We ran PBE on ZrSi2 [Cmcm] and found that its heat of formation is -0.67 eV/atom. As measured, ZrSi2 (Cmcm) has a formation enthalpy of -159 kJ/mol (C49, 298 K).

We ran PBEsol on the neutral H_i defect in MgGaAlO4 [Imma] (supercell of 28 atoms) and found that its greatest distance moved by any host atom is 0.282 Å.

When a neutral Cd vacancy in a sheet of Cd2SbPS6 (30-atom cell, from the pure elements) is calculated with SevenNet-l3i5 (machine-learned potential), the ΔE_f is 2.10 eV.

We ran MACE-MPA-0 (machine-learned potential) on Ga4P2AsSb [R3m] and found that its bulk elastic modulus is 65 GPa.

We ran LDA on a (100)-oriented ordered AlP0.2As0.8 surface [I-4] (13.4 Å thick film) (remark: doubtful: it includes the strain energy of another functional's geometry) and found that its γ_surf is 1.54 J/m².

We ran r2SCAN on AlNbO4 [Cmc21] and found that its average volume per atom is 11.9 Å³/atom.

When a (11-20)-oriented MgSnAs2 surface [R3m] (6.4 Å thick film) is calculated with BLYP (remark: doubtful: it includes the strain energy of another functional's geometry), the γ_surf is 0.42 J/m².

When the Zr_Nb defect in NbRh [P4/mmm] (on 1 of 16 sublattice sites) is calculated with PBEsol (remark: doubtful), the energy of substitution is -0.44 eV.